Simulation summary

[rVV10] AgGeSeS₂ [#12]: softest optical mode frequency at q = 0 (negative if unstable) = 25.46 cm⁻¹
[PET-OMat-S (machine-learned potential)] Sr₂CaIn₃Bi₆ [#12], +1.5% shear, axes [001] and [010]: softest optical mode frequency at q = 0 (negative if unstable) = 17.66 cm⁻¹
[DFT-LDA] HgZnTe₂ [#122], at 4.5 gigapascals: softest optical mode frequency at q = 0 (negative if unstable) = 19.59 cm⁻¹
[PET-OMAD-S+D3(BJ) (machine-learned potential)] LiIO₃ [#173], biaxial ε_∥ = +1.6%, (0001) plane: softest optical mode frequency at q = 0 (negative if unstable) = 132.8 cm⁻¹, isotropic average of the lattice thermal conductivity tensor at 300 K = 2.909 W/m-K, phonon thermal conductivity κ_ph in the plane normal to c at 300 K = 2.598 W/m-K, lattice thermal conductivity parallel to c (300 K) = 3.530 W/m-K, direction-averaged lattice contribution to the thermal conductivity at 300 K with every element isotopically pure = 2.913 W/m-K [experiment: unstrained LiIO3 (α, P63): thermal conductivity 1.27 W/(m K) (single crystal, in the basal plane), thermal conductivity 0.65 W/(m K) (single crystal, along c)]
[GGA-PBEsol] PdGa₅ [#189]: softest optical mode frequency at q = 0 (negative if unstable) = 47.95 cm⁻¹
[PET-OMat-S (machine-learned potential)] Si₅GeSn₄ [#119]: softest optical mode frequency at q = 0 (negative if unstable) = 57.10 cm⁻¹
[PET-OMAD-S (machine-learned potential)] Pt₆SiGe₃ [#12], uniaxial strain ε = +0.8% along [100]: softest optical mode frequency at q = 0 (negative if unstable) = 53.40 cm⁻¹
[MACE-MPA-0 (machine-learned potential)] ZrRhNiIn [#216]: softest optical mode frequency at q = 0 (negative if unstable) = 98.64 cm⁻¹
[SevenNet-l3i5 (machine-learned potential)] InAuCu₂Sn₈ [#139]: softest optical mode frequency at q = 0 (negative if unstable) = 31.22 cm⁻¹
[GGA-PBEsol] Cd₂HgSe₃ [#9]: softest optical mode frequency at q = 0 (negative if unstable) = 25.20 cm⁻¹
[rVV10] LuHI [#166]: softest optical mode frequency at q = 0 (negative if unstable) = 47.55 cm⁻¹
[r²SCAN] Cd₂Zn₃S₃Se₂ [#160]: softest optical mode frequency at q = 0 (negative if unstable) = 30.05 cm⁻¹, isotropic average of the lattice thermal conductivity tensor at 300 K = 5.375 W/m-K, phonon thermal conductivity κ_ph in the plane normal to c at 300 K = 6.097 W/m-K, direction-averaged lattice contribution to the thermal conductivity at 300 K with every element isotopically pure = 5.505 W/m-K
[r²SCAN] In₄AlGaN₆ [#6], uniaxially strained by +2% along [100], zero transverse strain: softest optical mode frequency at q = 0 (negative if unstable) = 80.30 cm⁻¹
[HSE] Pb3ZnSeTe3 [Amm2]: softest optical mode frequency at q = 0 (negative if unstable) = 21.35 cm⁻¹
[PET-OMAD-S+D3(BJ) (machine-learned potential)] KLaAg₂I₆ [#146]: softest optical mode frequency at q = 0 (negative if unstable) = -43.04 cm⁻¹
[GGA-PBEsol] NaCdIrH₆ [#216], using the NaMgIrH₆ cell parameters: softest optical mode frequency at q = 0 (negative if unstable) = 87.18 cm⁻¹, ε_∞ (isotropic average) = 5.247, mean long-wavelength refractive index = 2.291, birefringence n_∥ − n_⊥ relative to the optic axis = 0.000